Computed values

Compound, Symmetry, System, Functional, Remark, Result, experiment
HgCd3S4, P-43m, -, "full matrix elements in PBEsol, on HSE06's bands", -, full-matrix-element electron mobility 510 cm²/Vs, -
Cu2NiO3, Pmmn, -, r2SCAN meta-GGA, -, G-modulus 60 GPa; Young's modulus (Y) 155 GPa, -
Ag2GaCrO4, P2/m, -, r2SCAN+U, -, net magnetic moment μ 0.00 Bohr magnetons per atom, -
1T-platinum diselenide, -, -, optB86b-vdW, -, density 9.49 g/cc; energy relative to competing phases -91 meV per atom; density of states at the Fermi level 0.26 per eV per atom, density 9.53 g/cm³
senarmontite (antimony trioxide), -, -, "a photodiode's simulation (drift-diffusion, with HSE06's gap and carriers and r2SCAN's spectrum)", -, bandwidth-efficiency product 0.00 GHz; photodiode quantum efficiency (QE) at 980 nm 0.00 %, -
Ga2SiS, I-42d, "temperature: 900, bands: hse06, carriers: holes, doping: 19", "strained cells' levels (r2SCAN, without spin-orbit coupling)", -, valence-band deformation potential 1.2 eV, -
K3ThF7, Cm, -, G0W0 with the Bethe-Salpeter equation (from r2SCAN), -, calculated optical energy gap from BSE on top of G0W0 8.97 eV; G0W0-BSE energy of the first direct exciton 9.04 eV; calculated E_b of the optical-gap exciton 1.54 eV, -
Ca2CdAs2, Cmc2_1, (011) slab, r2SCAN meta-GGA, may be polar, surface energy γ 0.80 J m-2, -
α-iron orthosilicate, -, -, Boltzmann equation in r2SCAN+U, without scattering by spins, "ratio of κ_ph along the most conductive direction to that along the least conductive (300 K, Boltzmann equation, r²SCAN+U) 2.25; lattice thermal conductivity along the least conductive direction at 300 K (BTE, r2SCAN+U) 2.29 W/mK; r2SCAN+U BTE lattice thermal conductivity κ_lat at 300 K, averaged over x, y and z 4.07 W/mK; orientationally averaged lattice contribution to the thermal conductivity for a crystallite size of 50 nm at 300 K (DFT+U, r2SCAN functional) 2.9 W/mK", thermal conductivity 3.5 W/(m K) (296 K)
scandium(III) selenide, Fddd, -, HSE06 hybrid DFT, -, "lattice contribution to the a-axis thermal conductivity at 300 K (HSE06 + BTE) 4.06 W/mK; phononic thermal conductivity κ_ph parallel to the crystallographic b axis at 300 K from the BTE at the HSE06 level 4.19 W/mK; c-axis κ_l at T = 300 K obtained by solving the BTE at the HSE06 level 3.82 W/mK; MFP below which phonons contribute 50% of κ_lat at 300 K (HSE06, BTE) 59.9 nm; isotropic average of κ_l at 300 K in the absence of isotopic disorder (HSE06 Boltzmann transport calculation) 4.07 W/mK; fraction of the scattering of heat-carrying phonons arising from four-phonon (4ph) processes in an HSE06 Boltzmann transport calculation at 300 K 4.0 %", -
Na3Ba2Si2, Cmmm, -, "r2SCAN, from the Fermi surface", -, average plasma frequency 3.30 eV, -
FeCo7, Im-3m, -, "r2SCAN, at 300 K with vibrations", -, equilibrium volume at 300 K (r2SCAN + phonons) 11.16 A^3/atom, -
Hf3GeN, Cmcm, -, "r2SCAN, intrinsic part, bands filled at 300 K", -, spin-Hall conductivity (SHC) at the r²SCAN level -590 ħ/e S/cm; collinear spin Hall conductivity from r2SCAN with spins parallel to the spin current 103 ħ/e S/cm, -
Th2Hg3Sn3, Pmmm, spin-orbit: if heavy, "the Boltzmann equation for a metal (on r2SCAN's electron-phonon coupling, with PBEsol's spin-orbit correction)", -, "ρ_ph(300 K) from r2SCAN with any SOC correction 33.29 uOhm cm; ρ_ph(300 K) along the best-conducting direction (r2SCAN, SOC-corrected where applicable) 31.79 uOhm cm; r2SCAN electrical resistivity anisotropy ratio (max/min, including any SOC correction) 1.12; r2SCAN electron mean free path at 300 K, including any spin-orbit correction 4.7 nm; τ_Drude(300 K) 5.92 fs; electrical resistivity of a square nanowire 8 nm wide at 300 K (r2SCAN, with any SOC correction) 46.7 uOhm cm", -
InAlP2, P-4m2, -, r2SCAN meta-GGA, -, bulk modulus B_0 79 GPa, -
β-gold monoselenide, -, -, rev-vdW-DF2, -, net magnetic moment μ 0.00 Bohr magnetons per atom, -